Calculated properties

We ran HSE06 with spin-orbit coupling where it matters, at 300 K on As1 O4 Y1 [P4/nbm] and found that its electron density-of-states effective mass (HSE06) is 0.71 m₀. When B2 Be3 N4 [P63mc] is calculated with r²SCAN, the theoretical density is 3.04 g/cm³, the decomposition energy (negative if stable) is 185 meV/atom and the cohesive energy is 5.88 eV/atom. When the (201) surface of Tb2Ge2O7 [P41212] is calculated with r²SCAN (remark: perhaps lowered by a distortion), the surface energy per unit area is 1.43 J m⁻². When Be3TeSe2 [Imm2] is calculated with HSE06, the calculated VBM–CBM gap is 2.75 eV. We ran r²SCAN+rVV10 on Ge1 In14 Mn1 Se16 Te8 [Cm] and found that its E_f is -0.55 eV/atom. When N10 O1 Zr8 [R-3m] is calculated with r²SCAN, the r2SCAN high-frequency relative permittivity is 9.10. When N2 Th2 Y1 (01-13) [P-3m1] is calculated with r²SCAN, the work function Φ is 2.82 eV. When ilmenite-type ZnTiO3 is calculated with r²SCANh, the calculated VBM–CBM gap is 4.46 eV. In experiments on it, the band gap is 3.06 eV. When Na1 O4 Ru1 [I41/a] is calculated with HSE06, the calculated smallest direct gap is 1.84 eV, the theoretical density is 3.66 g/cm³ and the decomposition energy (negative if stable) is 90 meV/atom. When Bi1 O4 Re1 [Cmcm] is calculated with r²SCAN (remark: the magnetic order is undecided), the largest local moment is 0.23 Bohr magnetons, the μ_0M_s is 0.00 T, the absolute value of the spin polarization at E_F is 0.00 % and the ferromagnetic stabilization energy relative to the lowest competing magnetic order is -1 meV per magnetic atom. We ran the study of a defect (r²SCAN+rVV10, against HSE06's band edges) on interstitial H in W2SeS3 [P63/mmc] and found that its defect formation energy at mid-gap under the most favorable growth conditions is 2.05 eV. When Al1 Ti6 Zn1 [P-6m2] is calculated with r²SCAN (remark: the magnetic order is undecided), the magnetic moment is 0.00 μB/atom. When ordered Ba0.5Ca0.5O2 [P21/c] is calculated with r²SCAN, the rigidity modulus is 30 GPa and the E is 81 GPa. When Ca24Mg7PtO32 [Fmmm] is calculated with r²SCAN, the magnetic moment is 0.00 μB/atom. We ran r²SCAN on the (001) surface of PrB2C2 [P4/mbm] and found that its work function Φ is 2.58 eV. When Ba1 Cu6 Si2 (021) [Cmcm] is calculated with r²SCAN, the work function Φ is 3.25 eV.